Calculated properties

Lu/Nb co-substituted Pca2₁ HfO2 (Lu on 12.5% of cation sites, Nb on 12.5% of cation sites), stress-free, one SQS (Hf24Lu4Nb4O64), homogeneous switching, polar layers become spacers and spacers become polar; LDA (remark: not checked against measurements); total energy change on polarization reversal with the dopant configuration frozen: -3.1 meV per formula unit; P_s = ΔP/2 along the c axis: 57.1 μC/cm²
amorphous InZnO_x (In/Zn = 1/5), O atom (bonded to 4 Zn; 2.77 Å from the defect) at interstitial H (charge -1; as a hydroxyl; nearest metals Zn at 2.4 Å, Zn at 2.5 Å, Zn at 2.5 Å, Zn at 2.6 Å and Zn at 2.7 Å); r2SCAN (remark: not checked against measurements; a learned potential made the glass; metals trap two of the electrons, and in HSE06 such forms are almost never as stable as charge +1; includes a lasting rearrangement of the glass; without the cell's charged background, about 0.2 eV higher per unit of positive charge; with the core hole its sign may differ); initial-state chemical shift of the O 1s binding energy from its mean in the defect-free film: -0.17 eV; initial-state O 1s core-level shift (CLS) from the same atom's binding energy in the pristine structure: 0.03 eV
beta-gallia, carbon interstitial defect, charge 0, on the O site with 3 Ga at 1.84 to 1.94 Å, atom: Ga with 1 C at 1.97 Å and 5 O at 1.97 to 2.23 Å, 2.0 Å from the defect; r2SCAN; ground-state partial charge on gallium from Bader analysis: 1.82 e; change in Ga Bader charge relative to the perfect crystal: -0.18 e
monoclinic ZrO2 (P21/c), interstitial C, charge +4, C1 symmetry, local vibrational mode: the 4th highest of 4; r2SCAN (remark: the structure may be metastable in r2SCAN; may lie within the host's longitudinal optical band); kinetic energy distribution (KED) fraction for the C atom in the defect: 0.70; KE(O)/KE(mode) for O at 1.28 Å from defect C (higher ratio of 2 such atoms): 0.09; fraction of the mode's kinetic energy on one O atom 1.29 Å from the defect C atom: 0.09; fraction of the mode's kinetic energy on an O atom 1.28 Å from the defect's C (smaller fraction of 2 such atoms): 0.08
gas-phase dissociative ionization e⁻ + BiPh3 → BiPh2⁺ + Ph + 2 e⁻; B2GP-PLYP-D3(BJ)//ωB97X-D3(BJ) (remark: not checked against measurements); 0 K thermochemical limit for the reaction: 9.39 eV
α-Al2O3 (R-3c), interstitial N, charge 0, spin 1/2, about C1 symmetry, nucleus: N with 1 O at 1.31 Å and 3 Al at 1.87 to 2.04 Å, part of the defect and with the most spin; HSE06; isotropic ¹⁴N hfcc: 14.0 MHz; dipolar hyperfine coupling T of ¹⁴N (A∥ = A_iso + 2T): 27.2 MHz; e²Qq/h (¹⁴N): -6.00 MHz; electric field gradient asymmetry parameter: 0.64; net unpaired spin inside the atomic Voronoi polyhedron: 0.479 electrons; atomic s spin population ρ_s (PAW sphere): 0.011 electrons
oxygen vacancy in amorphous In–Zn–O (In:Zn = 1:3), 153-atom model no. 6, E_F = E_CBM, chemical potential from ½O2; HSE06 (relaxed in HSE06) (remark: a learned potential made the glass; not checked against measurements; corrected for the glass's own relaxation); formation energy of the most stable site plus percolation barrier for migration, charge +2: 3.03 eV
Hf(OiPr)4 adsorbed on β-Si3N4(0001) with 6.0 NH2 and 6.0 NH per nm², molecular adsorption, coverage 0.67 nm⁻²; r2SCAN+rVV10; closest bonding distance of adsorbate Hf to surface N: 2.40 Å; shortest H-bond distance r(H···O), surface N-H donor: 2.02 Å; largest Δd(Hf-O) on adsorption: 0.061 Å; largest Δd(C-O) on adsorption: 0.014 Å
an isolated pair of neutral Cd and I atoms, lowest electronic state found, spin-unrestricted; scalar-relativistic r2SCAN; number of excess majority-spin electrons at a distance of 2.4 Å: 1; number of excess majority-spin electrons at a distance of 2.6 Å: 1
m-HfO2(-111), clean before modification, with 1.5 O nm⁻² converted to 2 Cl each, lateral cell area of 1.31 nm²; RPBE//r2SCAN+rVV10; vacuum-level shift ΔE_vac from the unmodified surface, with the slab-interior potential as reference: 0.62 eV
L12 scandium trialuminide; rev-vdW-DF2; minimum Al-Al distance: 2.895 Å; shortest aluminum-scandium distance: 2.895 Å
Hf0.5Zr0.5O2 (polar orthorhombic Pca2₁) doped with Bi on 18.8% of the cation sublattice and charge-balanced by vacancies on 4.69% of O sites, zero external stress, one Hf13Zr13Bi6O61 SQS supercell, one domain, index 1 for the long axis and 3 for the polar axis, pointing along P relative to fluorite; LDA (remark: not checked against measurements; the polar phase is strongly distorted); d33,f of a substrate-clamped film along the c axis: -1.18 pm/V
scandium digermanide (Cmcm), monocrystalline with (010) top facet, current flow in the plane of that facet and normal to [001], zero surface specularity; r2SCAN + a Boltzmann size-effect model (remark: not checked against measurements; its bulk resistivity comes from a calculation that missed its lab check); 295 K resistivity of a 5 nm-thick film: 27.3 uOhm cm; 295 K resistivity of a 10 nm-thick film: 23.3 uOhm cm; 295 K resistivity of a 20 nm-thick film: 21.2 uOhm cm
thermal ALD cycle CoCl2/purge/O2/purge/NH3/purge for Co growth on Co(0001), doses: 10 Pa for 2 s then 100 Pa for 10 s then 100 Pa for 10 s, with 5 s purges; a mean-field microkinetic model on optB88-vdW//rev-vdW-DF2 (worse than guessing on published processes) (remark: this model missed its lab check; growth may be false or begin too cold, as the functionals may put it too far downhill; no growth of Co, with solid Co3O4 favoured; that may be false, as this functional puts deposition too far uphill); net Co loading per cycle at T = 100 °C: 0.00 atoms/nm²; net Co loading per cycle at T = 200 °C: 0.00 atoms/nm²
reaction Ti(N(CH3)2)2(NH3)Cl* → Ti(N(CH3)2)2(NH2)Cl* + H* on N/Ti-terminated TiN(100); optB88-vdW//rev-vdW-DF2 (remark: the same calculation in rev-vdW-DF2 missed its lab check); forward activation barrier from the adsorbed reactant: 0.62 eV
Cl occupying the oxygen site in a-InGaZnO4 cooled from the melt at 270 K/ps, site average, E_F at the conduction-band edge, referenced to ½Cl2 and ½O2; HISS (remark: a learned potential made the glass; not checked against measurements); defect formation energy, q = +1: 2.59 eV